Q: What does DFT-r2SCAN give for an O atom (bonded to 1 In, 1 Ga and 2 Zn; 3.17 Å from the defect) at interstitial H (charge -1; as a hydroxyl; nearest metals In at 2.5 Å, Zn at 2.6 Å, In at 2.6 Å, Ga at 2.8 Å and Zn at 2.8 Å) in a-InGaZnO4 (cooling rate 3 K/ps) (remark: such values missed their lab check; a learned potential made the glass; it may ionize in a larger cell; metals trap two of the electrons, and in HSE06 such forms are almost never as stable as charge +1)?
A: The quadrupole coupling C_Q of ¹⁷O is 2.43 MHz and the field-gradient asymmetry η is 0.34.